[TASK on r²SCAN geometries] α-Ga2O3 (R-3c) with 1.56 % of the Ga atoms substituted by Nb, i.e. 6.5×10²⁰ Nb per cm³, neutral dopants on a regular lattice, r2SCAN cell of the dopant-free crystal, SOC off (remark: not checked against measurements): conduction band velocity normalized to the undoped band's at the level one electron per dopant would reach (corrected for the dopant array's band folding) = 0.90, spectral weight of the unfolded conduction band at the level corresponding to one electron per dopant = 75 %, Nb contribution to the conduction band at the energy reached by filling it with one electron per dopant = 11 %, conduction-band character from the original atom on the dopant site before substitution, at the one-electron-per-dopant Fermi level = 0.9 %
[TASK on r²SCAN geometries] cubic BN (F-43m) doped with Ge on 6.25% of the B sites (5.3×10²¹ cm⁻³), neutral dopants on a regular lattice, r2SCAN cell of the dopant-free crystal, SOC off (remark: not checked against measurements): Fermi velocity relative to that of the undoped band, corrected for supercell zone folding = 1, fraction of spectral weight remaining in the unfolded band at the Fermi surface (FS) = 93 %, Ge character of the band at the Fermi surface = 14 %, pre-doping band weight on the replaced atom at EF = 4.1 %
[DFT-r2SCAN] GaN (P63mc) at a doping level of 1.2×10²¹ cm⁻³ (2.78% substitution of Ga by Y), neutral dopants on a regular lattice, r2SCAN cell of the dopant-free crystal, SOC off (remark: not checked against measurements): conduction band velocity normalized to the undoped band's at the level one electron per dopant would reach (corrected for the dopant array's band folding) = 1, spectral weight of the unfolded conduction band at the level corresponding to one electron per dopant = 96 %, Y contribution to the conduction band at the energy reached by filling it with one electron per dopant = 1.1 %, conduction-band character from the original atom on the dopant site before substitution, at the one-electron-per-dopant Fermi level = 1.0 %
[TASK on r²SCAN geometries] Zn2SnO4 (P4122) with Al on 3.12% of the Zn sites (7.7×10²⁰ cm⁻³), periodic array of neutral dopants, site beside 6 O, at the undoped r2SCAN lattice, no spin-orbit coupling (remark: not checked against measurements): Fermi velocity relative to that of the undoped band, corrected for supercell zone folding = 0.99, fraction of spectral weight remaining in the unfolded band at the Fermi surface (FS) = 99 %, Al character of the band at the Fermi surface = 0.3 %, pre-doping band weight on the replaced atom at EF = 0.5 %
[DFT-r2SCAN] α-Ga2O3 (R-3c) doped with Sb on 6.25% of the Ga sites (2.6×10²¹ cm⁻³), neutral dopants on a regular lattice, r2SCAN cell of the dopant-free crystal, SOC off (remark: not checked against measurements): conduction band velocity normalized to the undoped band's at the level one electron per dopant would reach (corrected for the dopant array's band folding) = 0.91, spectral weight of the unfolded conduction band at the level corresponding to one electron per dopant = 70 %, Sb contribution to the conduction band at the energy reached by filling it with one electron per dopant = 11 %, conduction-band character from the original atom on the dopant site before substitution, at the one-electron-per-dopant Fermi level = 3.2 %
[HSE06 on r²SCAN geometries] Si-site P-doped Si3Ge (P-4m2, P/(P+Si) = 1.04%, N_P = 3.8×10²⁰ cm⁻³), ordered alloy, periodic array of neutral dopants, site next to 4 Si, undoped r2SCAN lattice, site symmetry -42m, no SOC (remark: not checked against measurements; another form is close in energy, and other methods may prefer it): Fermi velocity relative to that of the undoped band, corrected for supercell zone folding = 1.01, fraction of spectral weight remaining in the unfolded band at the Fermi surface (FS) = 99 %, P character of the band at the Fermi surface = 0.9 %, pre-doping band weight on the replaced atom at EF = 0.3 %
[LAK on r²SCAN+rVV10 geometries] 2H-MoSe2 (space group P63/mmc) doped with 2.0×10²¹ cm⁻³ sulfur occupying 6.25% of the selenium sites, layered bulk, periodic dopants (q = 0), undoped r2SCAN+rVV10 cell, w/o SOC (remark: not checked against measurements): conduction band velocity normalized to the undoped band's at the level one electron per dopant would reach (corrected for the dopant array's band folding) = 0.99, spectral weight of the unfolded conduction band at the level corresponding to one electron per dopant = 98 %, S contribution to the conduction band at the energy reached by filling it with one electron per dopant = 1.3 %, conduction-band character from the original atom on the dopant site before substitution, at the one-electron-per-dopant Fermi level = 1.0 %
[LAK on r²SCAN+rVV10 geometries] Se-doped 2H-WS2 (P63/mmc) with 2.08% of S sites substituted (7.7×10²⁰ cm⁻³), layered bulk, periodic dopants (q = 0), undoped r2SCAN+rVV10 cell, w/o SOC (remark: not checked against measurements): conduction band velocity normalized to the undoped band's at the level one electron per dopant would reach (corrected for the dopant array's band folding) = 1.01, spectral weight of the unfolded conduction band at the level corresponding to one electron per dopant = 99 %, Se contribution to the conduction band at the energy reached by filling it with one electron per dopant = 0.7 %, conduction-band character from the original atom on the dopant site before substitution, at the one-electron-per-dopant Fermi level = 0.5 %
[HSE06 on r²SCAN geometries] Sn-doped InAs (F-43m, 5.6×10²⁰ cm⁻³, 3.12% of As sites substituted), periodically arranged neutral impurities, cell dimensions from r2SCAN+rVV10 for the undoped crystal, no spin-orbit interaction (remark: not checked against measurements; the mass is rough, as the band is strongly mixed): Fermi velocity relative to that of the undoped band, corrected for supercell zone folding = 1.01
[DFT-r2SCAN] ZnTe (F-43m) with Cl on 3.12% of the Te sites (5.6×10²⁰ cm⁻³), periodic array of neutral dopants, at the undoped r2SCAN+rVV10 lattice, no spin-orbit coupling (remark: not checked against measurements; its carriers are neither clearly free nor bound): conduction band velocity normalized to the undoped band's at the level one electron per dopant would reach (corrected for the dopant array's band folding) = 0.98, spectral weight of the unfolded conduction band at the level corresponding to one electron per dopant = 91 %, Cl contribution to the conduction band at the energy reached by filling it with one electron per dopant = 3.2 %, conduction-band character from the original atom on the dopant site before substitution, at the one-electron-per-dopant Fermi level = 1.4 %
[TASK on r²SCAN geometries] rutile GeO2 (P42/mnm) doped with Hf on 4.17% of the Ge sites (1.5×10²¹ cm⁻³), neutral dopants on a regular lattice, r2SCAN cell of the dopant-free crystal, SOC off (remark: not checked against measurements): conduction band velocity normalized to the undoped band's at the level one electron per dopant would reach (corrected for the dopant array's band folding) = 0.94, spectral weight of the unfolded conduction band at the level corresponding to one electron per dopant = 94 %, Hf contribution to the conduction band at the energy reached by filling it with one electron per dopant = 0.8 %, conduction-band character from the original atom on the dopant site before substitution, at the one-electron-per-dopant Fermi level = 2.4 %
[TASK on r²SCAN geometries] ZnO (P63mc) with Pb on 2.78% of the Zn sites (1.2×10²¹ cm⁻³), periodic array of neutral dopants, at the undoped r2SCAN lattice, no spin-orbit coupling (remark: not checked against measurements): conduction band velocity normalized to the undoped band's at the level one electron per dopant would reach (corrected for the dopant array's band folding) = 0.93, spectral weight of the unfolded conduction band at the level corresponding to one electron per dopant = 82 %, Pb contribution to the conduction band at the energy reached by filling it with one electron per dopant = 3.2 %, conduction-band character from the original atom on the dopant site before substitution, at the one-electron-per-dopant Fermi level = 1.2 %